Computed values

| compound | space group | system | experimental value | functional | remark | result |
|---|---|---|---|---|---|---|
| AlZnScO$_{4}$ | R3m | -3% biaxial strain parallel to (0001) | - | PBEsol | doubtful | hole effective mass (harmonic mean over directions) 1.808 m₀ |
| AlIn$_{2}$N$_{3}$ | Cmc2$_{1}$ | - | - | PBE+D4 | - | hole effective mass (harmonic mean over directions) 0.299 m₀ |
| wurtzite CdTe | P63mc | +1% biaxial strain in the (0001) plane | unstrained CdTe (F-43m): hole mass 0.72 m_e | PBE | - | hole effective mass (harmonic mean over directions) 0.144 m₀; elastic strain energy 1.152 meV per atom; average in-plane stress (σ$_{xx}$ + σ$_{yy}$)/2 (tensile > 0) 0.648 GPa |
| ordered Ga$_{0.75}$Al$_{0.25}$N | Pm | external pressure of 15 GPa | - | PBEsol+D3 | - | hole effective mass (harmonic mean over directions) 0.541 m₀ |
| KLaHf2O6 | Pmm2 | - | - | r2SCAN | doubtful | hole effective mass (harmonic mean over directions) 1.647 m₀ |
| LuYLa$_{2}$O$_{6}$ | P3m1 | -3% biaxial strain parallel to (0001) | - | PBEsol | - | hole effective mass (harmonic mean over directions) 1.436 m₀; elastic strain energy 21.22 meV per atom; average in-plane stress (σ$_{xx}$ + σ$_{yy}$)/2 (tensile > 0) -8.140 GPa |
| Mg$_{2}$PCl | R3m | - | - | PBEsol | doubtful: the gap is so narrow that the bands may be inverted | hole effective mass (harmonic mean over directions) 0.308 m₀ |
| Bi$_{2}$Cd$_{2}$S$_{4}$IBr | Cm | +3.6% biaxial strain parallel to (001) | - | GLLB-SC | - | hole effective mass (harmonic mean over directions) 1.274 m₀ |
| Ag3VO4 | C2/c | - | - | PBE | - | hole effective mass (harmonic mean over directions) 1.262 m₀ |
| ZnMgSi$_{2}$N$_{4}$ | Pc | - | - | PBEsol | - | hole effective mass (harmonic mean over directions) 1.133 m₀ |
| Y$_{2}$InGaN$_{4}$ | P2/m | - | - | LDA | doubtful | hole effective mass (harmonic mean over directions) 0.674 m₀ |
| scheelite-type YAsO4 | I41/a | - | - | r2SCAN+rVV10 | - | hole effective mass (harmonic mean over directions) 1.809 m₀ |